Calculations on a (1 1 1)-oriented surface of wallisite (TlPbCuAs₂S₅) with r2SCAN yield a surface formation energy of 0.14 J/m2. Calculations on the (10-11) surface of MoB3 in R-3m with PBEsol yield a surface formation energy of 2.95 J/m2. Calculations on the (10-10) facet of Ba<sub>24</sub>Zr<sub>5</sub>RuO<sub>36</sub> in P-3 with r2SCAN yield a surface formation energy of 0.77 J/m2. Calculations on the (2-1-13) facet of cadmium metagermanate ilmenite in R-3 with r2SCAN+rVV10 yield a surface formation energy of 1.24 J/m2. With r2SCAN, we obtain for the (010) surface of Mg16InGa7P8N32 in Cm a surface formation energy of 1.96 J/m2. With r2SCAN, we obtain for the (0001) facet of La<sub>2</sub>Zn<sub>12</sub>Al<sub>5</sub> in R-3m a surface formation energy of 0.93 J/m2. With r2SCAN+rVV10, we obtain for the (132) facet of MgZn<sub>2</sub>S<sub>3</sub> in Fdd2 a surface formation energy of 0.71 J/m2. Calculations on a (20-21) slab of NiCo₄Ho in P-6m2, #187 with r2SCAN yield a surface formation energy of 2.12 J/m2.